When Li2PbGeS4 (space group I-42m) is calculated with r²SCAN shifted to the HSE06 gap+SOC, the ordinary refractive index at 589 nm is 3.06 and the nc(589 nm) is 2.95.
When the barium copper selenide BaCu4Se3 (space group Cmcm) is calculated with r2SCAN, the shortest Cu–Se bond length is 2.38 Å and the shortest Ba–Se bond length is 3.31 Å.
We ran r2SCAN on CaPdAl9 (space group P63/mmc) and found that its E_form is -0.3 eV per atom.
We ran r²SCAN+U on KCu(CO3)F (space group Pmc21) and found that its average K Bader charge is 0.88 e, its average Cu Bader charge is 1.32 e, its average C Bader charge is 2.36 e, its average O Bader charge is -1.27 e and its average F Bader charge is -0.76 e.
When the Ti-Rh-Pt-Al compound Ti2RhPtAl2 (space group P-6m2) is calculated with r2SCAN, the atomic volume is 15 Å³ per atom.
We ran r2SCAN on the titanium iron arsenide Ti6FeAs2 (space group P-62m) and found that its atomic volume is 16 Å³ per atom.
We ran r²SCAN+rVV10 on the Ce-Pt-Bi compound CePtBi (space group F-43m) and found that its shear modulus of elasticity is 38.4 GPa, its modulus of elasticity is 101 GPa, its Poisson's ratio is 0.32, its ρ_calc is 11.3 g/cc, its bulk modulus B is 91.1 GPa and its Ranganathan–Ostoja-Starzewski anisotropy index is 0.16.
When the Zr-Ni-Al compound Zr2NiAl (space group P21/m) is calculated with r2SCAN, the L* is 77, the color coordinate a* is 2, the CIELAB yellow-blue coordinate b* is 0.00 and the C* is 2.